crystal; space group; case; method; remark; result; expt.
α-cristobalite SiO2(101) with 4.9 single silanols per nm²; -; reaction O-H* + SiMe3(NMe2) → O-SiMe3* + HNMe2 (SiMe3(NMe2) = (dimethylamino)trimethylsilane), 1.63 nm² cell, gas at 10 Pa; transition-state theory on ωB97M-V//r²SCAN+rVV10; r2SCAN+rVV10 missed its lab check on sticking probabilities; "log10 of the net rate per site in s⁻¹, ignoring competing reactions (150 °C) 1.3; log10 of the net rate per site in s⁻¹, ignoring competing reactions (250 °C) 0.5; log10 of the net rate per site in s⁻¹, ignoring competing reactions (350 °C) 0.1; log10 of the net rate per site in s⁻¹, ignoring competing reactions (450 °C) -0.3"; -
amorphous HfO2 with 6.7×10¹⁴ OH/cm²; -; "reaction O-H* + Hf(MeCp)2Me2 → O-Hf(MeCp)2Me* + CH4 (Hf(MeCp)2Me2 = dimethylbis(methylcyclopentadienyl)hafnium) at a full inhibitor layer of (dimethylamino)trimethylsilane (bound by SiMe3(NMe2) + H* → SiC3H9* + C2H7N; 2.5 per nm²), 10 Pa gas pressure, 1.19 nm² cell"; transition-state theory on HSE06-D3(BJ)//r²SCAN+rVV10; "not checked against measurements; a surface atom is drawn up, over an unknown barrier; an unconfirmed saddle; one patch of a glass that a learned potential made; with estimated vibrations"; "Arrhenius activation energy of the reaction from the adsorbed state (250 °C) 2.42 eV; log10 of the rate constant of the reaction from the adsorbed state in s⁻¹ (250 °C) -12.0; log10 of the reverse rate constant in s⁻¹ (250 °C) -15.9; log10 of the reaction probability per collision (250 °C) -22.9"; -
gaseous RhCp(OH2)⁻; -; quartet, in loosely held pieces, anion of: aqua(cyclopentadienyl)rhodium; PBE0-D3(BJ)//ωB97X-D3(BJ); -; electronic energy of the doublet relative to the quartet 0.24 eV; -
hydrogen-passivated Si0.5Ge0.5(100)-2×1 surface with a single H bonded to every dimer atom; -; etch step (*Ge)(*GeH)(*Si)SiF + HF(g) + H2O(g) → (*Ge)(*GeH)SiF2 + *SiH + H2O(g) (HF breaking the Si-Si back bond, with H2O as the proton's relay), Si site with initial bond lengths Si–F 1.61 Å, Si–Si 2.36 Å, Si–Ge 2.40 and 2.46 Å, cleavage of the 2.36 Å bond, 1.22 nm² surface cell; HSE06-D3(BJ)//r²SCAN+rVV10; "r2SCAN+rVV10 missed its lab check on barriers; one random arrangement of the alloy"; "activation barrier (from the adsorbed state) 1.29 eV; transition-state energy (relative to the separated reactants) 0.45 eV; reverse barrier (from the adsorbed products) 1.51 eV"; -
amorphous InGaZnO4 of low density (5.53 g/cm³); -; "O atom (bonded to 2 In, 1 Ga and 1 Zn; 2.60 Å from the defect) at interstitial H (charge -1; as a hydroxyl; nearest metals Zn at 2.4 Å, Ga at 2.4 Å, Ga at 2.5 Å, Ga at 2.6 Å and In at 2.7 Å)"; LAK on r²SCAN geometries; "such values missed their lab check; a learned potential made the glass; metals trap two of the electrons, and in HSE06 such forms are almost never as stable as charge +1; includes a lasting rearrangement of the glass"; quadrupole coupling C_Q of ¹⁷O 3.84 MHz; -
interstitial O in amorphous In-Ga-O with an In/Ga atomic ratio of 2/1; -; site whose relaxed q = 0 state is a peroxy group, bonds in Å: first O to Ga 2.07, In 2.31 and In 2.55, second O to In 2.14 and 2.19; DD-PBE0; "a learned potential made the glass; not checked against measurements, and a related check on crystals missed; one site in one model"; "transition level below conduction band (0/-2) 1.02 eV; transition level above valence band (0/-2) 2.20 eV"; -
a-In–Ga–Zn–O with cation ratio In:Ga:Zn = 2:1:3; -; "Zn atom (neighbours O at 1.87, 1.88 and 1.96 Å; nearest metal Ga at 2.96 Å; 2.08 Å from the defect) at an O vacancy (charge +1; the missing O was bonded to 2 In and 2 Zn; nearest metals In at 1.9 Å, Zn at 2.1 Å, In at 2.4 Å, Zn at 2.5 Å and Zn at 3.5 Å)"; LAK on r²SCAN geometries; "not checked against measurements; a learned potential made the glass; the isotropic part lacks core polarization; this form is never the stable one in HSE06"; "isotropic ⁶⁷Zn hyperfine coupling 18.6 MHz; principal ⁶⁷Zn hyperfine value (smallest in size) 10.4 MHz; principal ⁶⁷Zn hyperfine value (middle in size) 16.4 MHz; principal ⁶⁷Zn hyperfine value (largest in size) 29.1 MHz"; -
SOCl2 on the bare tungsten (110) surface; -; coverage 0.88 per nm², reacted: split into S (on W), O (on W) and 2 × Cl (on W), 1 S-O and 2 S-Cl bonds opened; r²SCAN+rVV10; -; "shortest bond from adsorbate S to surface W 2.39 Å; shortest bond from adsorbate Cl to surface W 2.48 Å; shortest bond from adsorbate O to surface W 2.02 Å"; -
CH2NCH2(ads) → CH2N(ads) + CH2(ads) on mixed-terminated (N/Ti) TiN(100); -; -; r²SCAN+rVV10//rev-vdW-DF2; not checked against measurements; reaction energy (each species adsorbed separately) 1.09 eV; -
Cu at the Σ19 (116)[1-10] symmetric tilt grain boundary in bcc Mo; -; one solute atom per 0.61 nm²; DFT-r2SCAN; not checked against measurements; free-surface segregation energy from a substitutional site in bulk Mo (negative if bound) (solute left where the cleavage finds it) -1.73 eV; -
pristine tetragonal SrTiO3(001) with SrO termination; -; "etch step *Sr + *OH + HCl(g) → *Sr-Cl + H2O(g) (HCl turning OH into H2O, with its Cl going to Sr; once the site has reacted with 1 HCl), periodic surface cell, 1.21 nm² in area"; r²SCAN+rVV10; -; length of the new Sr-Cl bond in the product 2.94 Å; -
Al(N(CH3)2)F2* on Al/Rh-terminated RhAl(110); -; -; rev-vdW-DF2; -; longest Al-F bond length within the adsorbate 1.82 Å; -
oxidative addition reaction Ru(C6H6) + Si2H6 → Ru(C6H6)(SiH3)2 in the gas phase; -; -; PBE0-D3(BJ)//ωB97X-D3(BJ) (ωB97X-V for some structures); "the same calculation in ωB97M-V missed its lab check on transition metals' reaction enthalpies; a species has a lower, rearranged form; the bond is only partly broken in the product; a species is a high-lying triplet, not what would really form"; reaction enthalpy at 298 K -160.5 kJ/mol; -
a-In–Ga–Zn–O with cation ratio In:Ga:Zn = 1:1:2; -; "O atom (bonded to 2 In, 1 Ga and 1 Zn; 3.64 Å from the defect) at interstitial H (charge -1; as H on metal; nearest metals Zn at 1.8 Å, In at 1.9 Å, Zn at 2.9 Å, Ga at 3.0 Å and Zn at 3.2 Å)"; DFT-r2SCAN; "such values missed their lab check; a learned potential made the glass; usually not the lowest form at this charge"; "quadrupole coupling C_Q of ¹⁷O 2.64 MHz; field-gradient asymmetry η 0.63"; -
NH2(a) → NH(a) + H(a) on the Al-terminated (110) face of Al3Ti; -; -; rev-vdW-DF2; -; "N-H distance in the transition state (breaking bond) 1.43 Å; magnitude of the transition state's imaginary frequency (rigid slab) 1270 cm-1; net Bader charge on the adsorbate in the transition state -1.46 e; zero-point correction to the forward barrier -0.19 eV"; -
MoH2(cyclo[CCHCHCHCH])Cp adsorbed on Mo/N-terminated β-Mo2N(001); -; -; r²SCAN+rVV10//rev-vdW-DF2; the same calculation in rev-vdW-DF2 missed its lab check; formation energy (against Mo(s), CH4(g) and H2(g)) 9.18 eV; -
NH2/NH-terminated amorphous Si3N4 (4.3 NH2/nm², 4.3 NH/nm²); -; "H2 adsorbed on a full inhibitor layer of methanesulfonic acid (bound by MeSO3H + NH2* → CH3SO3* + NH3; 3.4 per nm²), 1.16 nm² of surface per supercell"; r²SCAN+rVV10; "one patch of a glass that a learned potential made; the slab has a lower form"; "change in the cell's dipole moment on adsorption (positive if its positive end points outward) 0.00 e Å; zero-point correction to the adsorption energy 0.05 eV; harmonic entropy of adsorption (250 °C, 1 bar) -69 J/(mol K)"; -
TiN(111)/monoclinic HfO2(001)/TiN(111) capacitor; -; "Hf atom (bonded to 4 O at 1.99 to 2.26 Å and 1 Ti at 3.10 Å; 2.5 Å into the monoclinic HfO2(001) from the electrode's outer plane) in a stack"; r²SCAN ΔSCF; "atoms' shifts narrowly missed their lab check; one small model of the interface; a final state screened by an electron from the metal, up to 1 eV under the poorly screened one; the oxide's binding energies are probably too high"; difference of the Hf 4f binding energy from that of gaseous HfF4 (the solid's counted from the Fermi level, and the gas's from the vacuum level) -9.37 eV; -
HCl on fluorinated α-Al2O3(1-102) with a terminal F coverage of 8.2 nm⁻² and a bridging F coverage of 8.2 nm⁻²; -; not dissociated, surface concentration 0.82E14 cm-2; r²SCAN+rVV10; the surface is metastable, as it has a lower form; "net Bader charge on the adsorbate 0.02 e; vacuum level shift on adsorption -0.07 eV"; -
Sc3As2; Pnma; structure optimized with r2SCAN, axes chosen so that c > a > b; r²SCAN + spin-orbit coupling; -; "product ρλ of resistivity and mean free path (constant mean free path, along a) 75.6 ×10⁻¹⁶ Ω m²; product ρλ of resistivity and mean free path (constant mean free path, along b) 17.0 ×10⁻¹⁶ Ω m²; product ρλ of resistivity and mean free path (constant mean free path, along c) 58.5 ×10⁻¹⁶ Ω m²; product ρλ of resistivity and mean free path (constant mean free path, from the conductivity's mean over directions) 33.6 ×10⁻¹⁶ Ω m²"; -
H-terminated Si(111) with one H per top-layer Si atom; -; etch step (*Si)GeCl3 + Cl2(g) → *SiCl + GeCl4(g) (Cl2 breaking the last Ge-Si back bond), periodic surface cell, 1.15 nm² in area; RPBE//r²SCAN+rVV10; not checked against measurements; "adsorption energy before reaction (negative if bound) 0.16 eV; reaction energy (from the separated reactants to the separated products) -2.79 eV"; -
gas-phase reaction TaCl4I → TaCl4 + I; -; -; a collision-limit estimate on r²SCAN-D4//PBE0-D3(BJ); not checked against measurements; "log10 of an upper bound on the high-pressure rate constant in s⁻¹ (200 °C) -6.6; log10 of an upper bound on the high-pressure rate constant in s⁻¹ (300 °C) -2.6; log10 of an upper bound on the high-pressure rate constant in s⁻¹ (400 °C) 0.3"; -
N2* → 2 N* on NH-precovered Ru(0001) (9.8 NH/nm²); -; slab area 1.02 × 10⁻¹⁴ cm² per cell; harmonic transition-state theory on r²SCAN+rVV10//rev-vdW-DF2; "the same calculation in rev-vdW-DF2 missed its lab check on clean surfaces' barriers; the barrier may be too high, as the path starts above the reactants' lowest state; the layer rearranges into a higher form than its reference, and a lower one may exist"; "log10 of the backward rate constant in s⁻¹ (300 °C, per site at unit coverages) -5.6; log10 of the reaction probability per collision from the gas (300 °C, if the layer doesn't block it) -20.9"; -
reaction NbBr5* + SiH3* → NbBr4* + SiH3Br* on the Si-terminated NbSi2(10-12) surface; -; -; harmonic transition-state theory on rev-vdW-DF2; "this method missed its lab check on barriers; the surface itself rearranges; the barrier may be too low, as DFT didn't follow the whole path"; "log10 of the forward rate constant in s⁻¹ (200 °C, per site at unit coverages) 1.9; log10 of the forward rate constant in s⁻¹ (300 °C, per site at unit coverages) 3.8; log10 of the forward rate constant in s⁻¹ (400 °C, per site at unit coverages) 5.2; log10 of the backward rate constant in s⁻¹ (300 °C, per site at unit coverages) 1.2"; -
MoSi2; I4/mmm; freestanding 0.68 nm thick membrane with (110) surface orientation, made, 3-monolayer film, J ∥ [1-1-1], 300 K; PBEsol + non-self-consistent spin-orbit coupling on rescaled r²SCAN geometries; not checked against measurements; "ballistic conductance per width 5.30 G₀/nm; ballistic conductance per cross-sectional area 0.605 ×10¹⁵ S/m²; ratio to the bulk's ballistic conductance per area 3.91; ratio to the bulk's conductivity (at the same constant relaxation time) 2.62"; -
zinc blende InP; -; point defect Co_In; DFT-HSE06; "may be too deep; less sure for a partly filled d or f shell; this method missed its lab check"; "transition level above valence band (0/-1) 0.15 eV; transition level below conduction band (0/-1) 1.26 eV"; InP (F-43m): defect level above the valence band = 0.32 eV (for Co, deep acceptor), defect level above the valence band = 0.3 eV (for Co, deep acceptor, approximate)
Ta(NH3)F2_ads → Ta(NH2)(HF)F_ads on TaN(10-11) (ε phase, N surface termination); -; -; optB88-vdW//rev-vdW-DF2; this method puts whole depositions too far uphill; reaction energy (each species adsorbed separately) 1.27 eV; -
V_O with added N near the a-Al2O3/a-InGa3Zn2O8 interface; -; 0.8 Å into the a-InGa3Zn2O8 from interface 2; DFT-HSE06; "one site in one model; a lower structure may be missing; a lower electronic state wasn't relaxed; includes a wider rearrangement of the stack; not checked against measurements"; "passivation reaction energy (negative if exothermic) exchanging atoms with N2 molecules (Fermi level at mid-gap of amorphous InGa3Zn2O8) 3.47 eV; passivation reaction energy (negative if exothermic) from NH3, releasing 3/2 H2 (Fermi level at mid-gap of amorphous InGa3Zn2O8) 4.59 eV"; -
gaseous Al(OSiMe3); -; name: (trimethylsiloxo)aluminium; ωB97M-V//ωB97X-D3(BJ); not checked against measurements; adiabatic ionization energy 8.64 eV; -
aqueous conversion of [VF3(OH)(H2O)2] (distorted octahedral, doublet) to [VF3(OH)(H2O)] (trigonal bipyramidal, doublet); -; mass-balanced with liquid-phase water; ωB97M-V/SMD//B3LYP-D4 with no outer waters; not checked against measurements; standard Gibbs energy change at 25 °C 13.9 kJ/mol; -
second transition state in the aqueous oxidation of the Ge-H bond of GeH(GeH3)F-H (a cluster model of germanium) by H2O2; -; "3 further explicit waters, etchant at 1 mol/L, multistep oxidation; at this point: H-O forms, Ge-H breaks and O-O breaks"; ωB97M-V/SMD//B3LYP-D4; probably too high, as this functional overestimates saddles with a long O-O bond; "Ge-H Wiberg bond order (bond to the leaving group) 0.66; intrinsic atomic orbital charge on the central Ge 0.83 e; intrinsic atomic orbital charge on the leaving H -0.04 e"; -
breaking of the Si–O bond by an aqueous F⁻ ion in a Si(NHSiH3)(OSiH3)(OH)-OSiH3 cluster representing silicon oxynitride; -; plus 3 explicit H2O, etchant conc. 1 M, proceeding associatively; ωB97M-V/SMD//B3LYP-D4; this method missed its lab check; "Gibbs energy barrier at 25 °C (largest rise from the reactants or any minimum reached first) 66.7 kJ/mol; log10 of the Eyring rate per bond in s⁻¹ (25 °C, 1 mol/L of etchant) 1.1; log10 of the second-order Eyring rate constant per bond in L mol⁻¹ s⁻¹ (25 °C, dilute limit) 1.1"; -